Ba2HO22P6V3 (space group P-1, no. 2) | r2SCAN+U | average volume per atom 12.8 A^3/atom
Y6SnS4 (space group Cmcm) | r²SCAN | average volume per atom 23.5 A^3/atom
Cl3KTl2 (space group Immm, no. 71) | r2SCAN+rVV10 | average volume per atom 31.6 A^3/atom
Cd2F10HP (space group P-1, no. 2) | r²SCAN | average volume per atom 11.1 A^3/atom
Cl9Cs3InV2 (space group C2/m, no. 12) | r2SCAN+U+rVV10 | average volume per atom 28.4 A^3/atom
BiClS2Sn (space group C2/m, no. 12) | r2SCAN+rVV10 | average volume per atom 26.6 A^3/atom
AgMg2Rh (space group Fm-3m, no. 225) | r²SCAN | average volume per atom 16.1 A^3/atom
F9Hg3Rb (space group P6/mmm, no. 191) | r²SCAN | average volume per atom 19.1 A^3/atom
Zn2(O2)(SeO4)2 (space group P21/c) | r²SCAN | average volume per atom 14.5 A^3/atom
PuS3 (space group P2_1/m, no. 11) | r2SCAN+rVV10 | average volume per atom 23.5 A^3/atom
Ag3Cd4 (space group Immm) | r²SCAN | average volume per atom 19.0 A^3/atom
LiPaTiS4 (space group Imma) | r²SCAN | average volume per atom 21.8 A^3/atom